Simulation summary

Q: What does r²SCAN on HSE06 geometries give for a substitutional Au dopant next to a substitutional In dopant (Au_Si–In_Si) in diamond cubic Si (Fd-3m, No. 227) (charge -1, spin 1/2, about Cs symmetry, nucleus: Si with 4 Si at 2.35 to 2.37 Å, 2.36 Å from the atom with the most spin, mean of 2 alike)?
A: The spin-up minus spin-down electron count in the atom's Voronoi cell is 0.033 electrons.

Task: estimate the DD-PBE0 on HSE06 geometries result for a P-on-Ga antisite (P_Ga) in zinc-blende GaP (F-43m, No. 216) (charge +1, spin 1/2, about C3v symmetry, nucleus: Ga with 4 P at 2.34 to 2.39 Å, 6.14 Å from the atom with the most spin, mean of 3 alike).
Answer: spin-up minus spin-down electron count in the atom's Voronoi cell 0.014 electrons

Q: What does DD-PBE0 on HSE06 geometries give for Mg incorporated on the Si sublattice next to P incorporated on the C sublattice (Mg_Si–P_C) in 4H-CSi (P63mc, No. 186) (4H polytype, charge +1, spin 1, on the quasi-cubic site of C and the quasi-cubic site of Si, about Cs symmetry, nucleus: Si with 4 C at 1.86 to 1.92 Å, 1.89 Å from the atom with the most spin, mean of 2 alike)?
A: The spin-up minus spin-down electron count in the atom's Voronoi cell is 0.013 electrons.

Q: What does r²SCAN on HSE06 geometries give for Ni incorporated on the Hf sublattice (Ni_Hf) in HfO4Si (I41/amd, No. 141) (charge -2, spin 1, about C2v symmetry, nucleus: O with 1 Si at 1.61 Å, 1 Hf at 2.16 Å and 1 Ni at 2.20 Å, 2.2 Å from the atom with the most spin, mean of 2 alike)?
A: The spin-up minus spin-down electron count in the atom's Voronoi cell is 0.022 electrons.